{"formula": "bismuth selenide BiSe", "sg": "P2₁/c, no. 14", "xc": "DFT-LDA", "remark": "doubtful: it includes the strain energy of another functional's geometry", "structural energy difference relative to the P3̄m1 form [meV per atom]": 136.4}
{"formula": "bismuth telluride BiTe", "sg": "R3̄m, no. 166", "xc": "DFT (PBE)", "remark": "doubtful: it includes the strain energy of another functional's geometry", "structural energy difference relative to the P3̄m1 form [meV per atom]": 124.6}
{"formula": "SiSn", "sg": "F-43m", "xc": "DFT (PBEsol)", "structural energy difference relative to the P3̄m1 form [meV per atom]": -86.48}
{"formula": "Cd₂SeTe", "sg": "P4̄m2, no. 115", "xc": "PET-MAD-S 1.6 (machine-learned potential)", "structural energy difference relative to the P3̄m1 form [meV per atom]": -138.6}